First-principles data

[SevenNet-0 (machine-learned potential)] Ag2GeTe3 (space group Imm2), (100) surface, 8.9 Å film: specific surface energy = 0.2 J/m2
[PET-OMat-S (machine-learned potential)] Mg5Ni (space group P4/mmm), (110) surface, 8.8 Å film: specific surface energy = 0.8 J/m2
[PET-OMAD-S (machine-learned potential)] Ta3C2 (space group R-3c, no. 167), (10-11) face, 4.5 Å slab: specific surface energy = 3.4 J/m2
[GGA-PBEsol] Au5Ag4 (space group I4/mmm), (100) surface, 8.6 Å film: specific surface energy = 1.3 J/m2
[r²SCAN] GaAlBAs3 (space group Imm2), (100) surface, 9.4 Å film: specific surface energy = 0.8 J/m2
[GGA-PBEsol] Cu2LaP2 (space group P-3m1, no. 164), (10-11) face, 12.1 Å slab: specific surface energy = 0.7 J/m2
[DFT-LDA] half-Heusler BiNiZr, (110) face, 11.0 Å slab (remark: doubtful: it includes the strain energy of another functional's geometry): specific surface energy = 1.2 J/m2
[HSE] Mg2SrAs2 (space group P-3m1, no. 164), (10-11) face, 16.9 Å slab: specific surface energy = 0.5 J/m2
[GGA-PBEsol] CuYAs2 (space group I4/mmm, no. 139), (100) face, 9.6 Å slab: specific surface energy = 1.3 J/m2
[DFT-LDA] LiCaAs (space group P4/nmm), (001) surface, 13.7 Å film (remark: doubtful: it includes the strain energy of another functional's geometry): specific surface energy = 0.7 J/m2
[GGA-PBEsol] IrZrAs (space group P-62m, no. 189), (10-10) face, 11.4 Å slab: specific surface energy = 2.0 J/m2
[HSE] Y2Sc3 (space group I4/mmm), (110) surface, 4.8 Å film (remark: doubtful: it includes the strain energy of another functional's geometry): specific surface energy = 1.0 J/m2
[GGA-PBEsol] PtScMg (space group Pnma, no. 62), (001) face, 4.1 Å slab: specific surface energy = 1.2 J/m2
[r²SCAN] ordered Mg0.4Zn0.6S0.2Te0.8 (space group R3m, no. 160), (11-20) face, 8.6 Å slab: specific surface energy = 0.3 J/m2
[DFT-LDA] CoCaLiH6 (space group F-43m, no. 216), (110) face, 9.4 Å slab (remark: doubtful: it includes the strain energy of another functional's geometry): specific surface energy = 0.7 J/m2
[HSE] Ga4SiO8 (space group C2/m, no. 12), (001) face, 7.5 Å slab: specific surface energy = 1.3 J/m2
[r²SCAN+D4] AgK4Cl5 (space group I4, no. 79), (100) face, 4.8 Å slab (remark: doubtful: it includes the strain energy of another functional's geometry): specific surface energy = 0.2 J/m2
[HSE12] Al3RhNb2 (space group P63/mmc, no. 194), (10-10) face, 4.5 Å slab (remark: doubtful: it includes the strain energy of another functional's geometry): specific surface energy = 2.2 J/m2
[SOGGA] wurtzite-stannite copper cadmium germanium selenide, (110) face, 10.4 Å slab (remark: doubtful: it includes the strain energy of another functional's geometry): specific surface energy = 0.2 J/m2
[PBEsol+SOC] Co2Mo (space group Cmcm, no. 63), (001) face, 4.1 Å slab: specific surface energy = 2.8 J/m2
[HSE] HfY2P3 (space group I4/mmm, no. 139), (001) face, 16.3 Å slab (remark: doubtful: it includes the strain energy of another functional's geometry): specific surface energy = 0.8 J/m2
[HSE] BiMnS2Br (space group C2/m, no. 12), (100) face, 18.7 Å slab (remark: not the ground state): specific surface energy = 0.3 J/m2
[DFT-LDA] CaZnPH (space group R-3m), (11-20) surface, 4.0 Å film (remark: doubtful: it includes the strain energy of another functional's geometry): specific surface energy = 0.9 J/m2
[EAM (force field)] CuPd2Pt (space group Cmcm, no. 63), (001) face, 3.8 Å slab: specific surface energy = 2.0 J/m2